Calculated properties

amorphous multicomponent oxide with In, Ga and Zn cations in a mole ratio of 1:3:6, O atom (neighbours Ga at 1.85 Å (which has 4 O), Ga at 1.86 Å (3 O), Zn at 2.07 Å (5 O); 3.06 Å from the defect) at an O vacancy (charge +1; the missing O was bonded to 2 Ga and 1 Zn; nearest metals Ga at 1.1 Å, Ga at 2.1 Å, Zn at 2.4 Å, Zn at 3.1 Å and Zn at 3.6 Å); LAK on r2SCAN geometries (remark: not checked against measurements; a learned potential made the glass; this form is never the stable one in HSE06); isotropic ¹⁷O hyperfine coupling: -39.1 MHz; principal ¹⁷O hyperfine value (smallest in size): -23.7 MHz; principal ¹⁷O hyperfine value (middle in size): -24.5 MHz; principal ¹⁷O hyperfine value (largest in size): -69.2 MHz
amorphous multicomponent oxide with In, Ga and Zn cations in a mole ratio of 3:1:2, O atom (bonded to 2 In and 2 Zn at 2.00 to 2.16 Å), defect-free, quenched sample 1; HSE06 on r2SCAN geometries (remark: such values missed their lab check; a learned potential made the glass); quadrupole coupling C_Q of ¹⁷O: -1.20 MHz
vitreous SiO2, reaction Si-O + H2 → Si-H + H-O of one molecule with one Si-O bond, at one 1.63 Å bond picked as typical, with the attacked Si bonded to 4 O, and the leaving O to 2 Si at an angle of 128° to the bond; PBE0-D3(BJ) on r2SCAN+rVV10 geometries (remark: the same calculation in r2SCAN+rVV10 missed its lab check on reaction energies; a learned potential made the glass); reaction energy (from the free gas and the empty glass, negative if favourable): 1.55 eV
dissociative electron capture by gaseous HONO to form the NO⁻ anion and neutral OH, parent molecule: nitrous acid; ωB97M-V//ωB97X-D3(BJ) (remark: not checked against measurements); thermochemical threshold energy at 0 K: 1.95 eV
bare TiN(100), ordered monolayer of the phosphonic acid C8H19O3P (R-PO(OH)2 → RPO3H* + ½ H2, R = octyl), 3.2 molecules per nm², 2 per cell; optB88-vdW on rev-vdW-DF2 geometries (remark: not checked against measurements; noisy by about 0.05 eV); work function of the uncoated surface: 3.19 eV
clean Ir(111) surface, C atom (bonded to H and 2 C; one of 4 alike) of intact adsorbed MgCp2, coverage 0.98 per nm²; r2SCAN ΔSCF on r2SCAN+rVV10 geometries (remark: not checked against measurements; partly dissociated, with a bond stretched by over 18%); core-level C 1s binding-energy shift (relative to C bonded to H, 2 C and Mg in gaseous MgCp2, after adding the adsorbate-free surface's work function): -0.58 eV; initial-state part of the C 1s shift (relative to C bonded to H, 2 C and Mg in gaseous MgCp2, after adding the adsorbate-free surface's work function): 1.98 eV; final-state (screening) part of the C 1s shift (relative to C bonded to H, 2 C and Mg in gaseous MgCp2, after adding the adsorbate-free surface's work function): -2.56 eV
two-atom system of uncharged B and Ag in free space, lowest electronic state found, classical scattering by the repulsive part of the potential, by centre-of-mass energy; scalar-relativistic LDA (remark: not checked against measurements); momentum-transfer cross section (at 100 eV): 2.33 Å²; momentum-transfer cross section (at 300 eV): 1.38 Å²; momentum-transfer cross section (at 1000 eV): 0.641 Å²; momentum-transfer cross section (at 3000 eV): 0.276 Å²
a-Ta2O5 slab with 4.7 surface OH per nm², tetrakis(dimethylamido)hafnium adsorbed on a full inhibitor layer of aniline (bound by aniline + OH* → C6H6N* + H2O; 3.9 per nm²), 1.27 nm² cell; r2SCAN+rVV10 (remark: not checked against measurements; one patch of a glass that a learned potential made; the slab has a lower form); molecular adsorption energy (negative if bound): -0.75 eV
interstitial H near the interface of pseudomorphic Si on Si0.75Ge0.25(001), 1.3 Å into the Si from interface 1, bonded to 2 Si at charge +1, bonded to 1 Si at charge -1; TASK (remark: one site in one model; shallow levels aren't counted); stable charge with the Fermi level at the VBM of Si0.75Ge0.25: 1 e; stable charge with the Fermi level at the CBM of Si0.75Ge0.25: -1 e
diamond (carbon), Ti_i defect, with the pure elements as reservoirs; HSE06 (remark: a lower state may be missing; not converged with the cell's size; a hybrid suits this metal reservoir poorly; not checked against measurements); formation energy with Fermi level in mid gap: 16.97 eV; most stable charge with Fermi level in mid gap: 0.00 e; formation energy with Fermi level at valence band top (charge +1): 15.90 eV; formation energy with Fermi level at valence band top (charge 0): 16.97 eV; formation energy with Fermi level at valence band top (charge -1): 20.96 eV
one Mn atom on suspended single-layer 1H-MoSe2 containing one Mo vacancy; r2SCAN+rVV10 (remark: not checked against measurements; the atom falls into the opening, which then holds it; leaving the opening costs more); barrier to pass through the sheet from where it lands: 0.00 eV
rutile GeO2 (P42/mnm), F on O's site next to a vacancy of O, in the lowest form on its migration path; HSE06 (remark: a rival form or path lies close; not checked against measurements); lowest principal value of the elastic dipole (positive if it expands the crystal) (charge +1, Fermi level at the valence band top): -8.8 eV; middle principal value of the elastic dipole (positive if it expands the crystal) (charge +1, Fermi level at the valence band top): -0.8 eV; highest principal value of the elastic dipole (positive if it expands the crystal) (charge +1, Fermi level at the valence band top): 5.2 eV
hexafluoroacetylacetone (enol) adsorbed on bare RuAl(110), coverage 1.00 per nm², intact; r2SCAN+rVV10; net Bader charge on the adsorbate: -1.40 e; work function change on adsorption: 0.03 eV
bare W(110) surface, ordered monolayer of the thiol C10H5F17S (R-SH → RS* + ½ H2, R = 1H,1H,2H,2H-perfluorodecyl), 3.54 molecules per nm², 1 per cell; rev-vdW-DF2 (remark: this kind of calculation missed its lab check; such tilts were far too large); tilt of the tails from the surface normal: 31 degrees
two-atom system of uncharged Mg and K in free space, lowest electronic state found; scalar-relativistic r2SCAN; highest occupied orbital energy (0.4 Å apart): -5.81 eV; highest occupied orbital energy (0.45 Å apart): -5.31 eV; highest occupied orbital energy (0.5 Å apart): -4.64 eV; highest occupied orbital energy (0.6 Å apart): -3.11 eV; highest occupied orbital energy (0.7 Å apart): -4.07 eV; highest occupied orbital energy (0.8 Å apart): -3.55 eV
Cu2O(100) with a bridging OH density of 5.6 nm⁻², as a model of the native oxide on Cu, reaction O-H* + Hf(NMe2)4 → O-Hf(NMe2)3* + HNMe2 (Hf(NMe2)4 = tetrakis(dimethylamido)hafnium) at a full inhibitor layer of aniline (bound by aniline + OH* → C6H6N* + H2O; 4.2 per nm²), 1.43 nm² cell; r2SCAN+rVV10 (remark: not checked against measurements; from a constrained structure, not a true saddle); transition-state energy (relative to the separated reactants): 3.61 eV; activation barrier (from the adsorbed state): 4.35 eV
reaction MoH2Cp2* → MoH2(cyclo[CCHCHCHCH])(Cp)* + H* on Si-terminated tetragonal MoSi2(112) precovered with 15.7 Si per nm², 1.65 nm² cell; RPBE//rev-vdW-DF2 (remark: the barrier may be far too high, as the path may not begin at the reactant's lowest pose; the surface itself rearranges; the layer rearranges into a lower form than its reference; the search may have missed a lower arrangement of the layer; the layer is metastable); energy of the transition state relative to the gas-phase reactant: 1.76 eV
Pca2₁ Hf0.5Zr0.5O2 with 6.25% Y on cation sites, compensated by vacancies on 1.56% of O sites, (001) film at -3% biaxial strain, one quasi-random Hf15Zr15Y2O63 cell, uniform polarization reversal with oxygen crossing the cation planes, through Pbcm; r2SCAN+rVV10; mean travel of the anions relative to the cations: 0.695 Å; effective charge of an anion over its travel: -1.94 e
Si on S's site in free-standing monolayer 1T-HfS2; r2SCAN+rVV10 (remark: such values missed their lab check); transition level above valence band (0/-1): 1.30 eV; transition level below conduction band (0/-1): 0.33 eV; transition level relative to the vacuum level (0/-1): -5.41 eV; transition level above valence band (-1/-2): 1.73 eV; transition level below conduction band (-1/-2): -0.11 eV; transition level relative to the vacuum level (-1/-2): -4.98 eV
surface reaction AlH2(Me-amd)(ads) → AlH2(ads) + Me-amd(ads) on Al/Ir-terminated IrAl(110), Me-amd: N,N'-dimethylacetamidinate; r2SCAN+rVV10//rev-vdW-DF2 (remark: this method puts whole depositions too far uphill; a bond is so stretched that an adsorbate may be little more than its pieces); reaction energy (each species adsorbed separately): 0.98 eV
clean Ru(10-10) surface, reaction MoO2Cl2 → MoOCl2* + O*, 0.92 nm² cell; r2SCAN+rVV10 (remark: r2SCAN+rVV10's magnetism here may be an artefact); Bader charge of the reacting Mo atom at the transition state: 1.55 e; Bader charge of the reacting O atom at the transition state: -0.95 e
the gas-phase dissociative ionization e⁻ + WF3Cl → WF3 + Cl⁺ + 2 e⁻; PBE0-D3(BJ)//ωB97X-D3(BJ) (remark: not checked against measurements; a ground state's spin is unsure); thermochemical threshold energy at 0 K: 16.68 eV
amorphous multicomponent oxide with In, Ga and Zn cations in a mole ratio of 1:3:2, 36 Ga atoms, defect-free, quenched sample 4; HSE06 on r2SCAN geometries (remark: such values missed their lab check; a learned potential made the glass); mean size of the quadrupole coupling C_Q of ⁷¹Ga (over all): 16.8 MHz; mean size of the quadrupole coupling C_Q of ⁷¹Ga (over the 30 bonded to 4 O): 16.2 MHz; mean size of the quadrupole coupling C_Q of ⁷¹Ga (over the 6 bonded to 5 O): 20.0 MHz
MoO2(C2H5)I* dissociation to MoO2(C2H4)I* + H* at the (110) surface of molybdenum; harmonic transition-state theory on r2SCAN+rVV10//rev-vdW-DF2 (remark: the same calculation in rev-vdW-DF2 missed its lab check on barriers); log10 of the forward rate constant in s⁻¹ (200 °C): 8.2; log10 of the forward rate constant in s⁻¹ (300 °C): 9.0; log10 of the forward rate constant in s⁻¹ (400 °C): 9.5; log10 of the backward rate constant in s⁻¹ (300 °C, per site at unit coverages): 2.2
gas-phase reaction Sn(hmds)2 + NH3 → Sn(NH2)(hmds) + SiMe3(NHSiMe3), hmds: bis(trimethylsilyl)amido; r2SCAN-D4//PBE0-D3(BJ) (remark: not checked against measurements; the saddle lies below the separated products; the barrier from the reactants' complex may be much higher); activation enthalpy at 298 K (one step, from separated reactants): -6.6 kJ/mol
CoCl2(10-14) surface, reaction Co(THF)* + THF(g) → Co(THF)2* at a top Co atom (originally bonded to 5 Cl), 1.49 nm² cell; RPBE//r2SCAN+rVV10 (remark: not checked against measurements); reaction energy of the ligand's uptake: 0.70 eV
oxygen vacancy close to the interface between amorphous Al2O3 and (-201) β-Ga2O3, 5.0 Å into the amorphous Al2O3 from interface 1, total charge +1, reaction: H in the O vacancy → the vacancy + H on a nearby anion; r2SCAN (remark: one path at one site in one model; not checked against measurements); reverse barrier: 0.51 eV
zinc-blende GaP (F-43m), Al on Ga's site, neutral, 1e20 defects/cm³, 300 K, relaxation-time approximation; r2SCAN + T-matrix and Boltzmann transport (remark: this method missed its lab check); phonon frequency (below which 50% of the heat is carried): 1.9 THz; phonon mean free path (below which 50% of the heat is carried): 720 nm
GaAs:Ge (F-43m, N_Ge = 8.1×10²⁰ cm⁻³, 3.7% of Ga sites), periodic array of neutral dopants, at the undoped r2SCAN lattice, no spin-orbit coupling; LAK on r2SCAN geometries (remark: not checked against measurements; its carriers are neither clearly free nor bound); shift of the valence band edge on doping (aligned at the host's cores): -0.036 eV; spectral weight kept by the valence band edge: 100 %; share of the valence band edge on Ge: 0.7 %
Mo(NH3)(PF3)2 on β-Mo2N(001) with both Mo and N atoms in the terminating layer; r2SCAN+rVV10//rev-vdW-DF2 (remark: the same calculation in rev-vdW-DF2 missed its lab check; some starts fell apart, so it may be short-lived); formation energy (against Mo(s), HF(g), PH3(g), NH3(g) and H2(g)): -6.33 eV
wurtzite GaN co-doped with Mg (25% of cation sites) and Hf (25% of cation sites), stress-free, one quasi-random Ga24Mg12Hf12N48 cell; r2SCAN (remark: not checked against measurements); static permittivity perpendicular to c (at fixed strain): 10.27; static permittivity along c (at fixed strain): 13.45
gas-phase reaction SiHCl3 → SiCl2 + HCl; PBE0-D3(BJ); magnitude of the transition state's imaginary frequency: 953 cm-1; Si-H distance in the transition state (breaking bond): 1.642 Å; Si-Cl distance in the transition state (breaking bond): 2.517 Å; Cl-H distance in the transition state (forming bond): 1.577 Å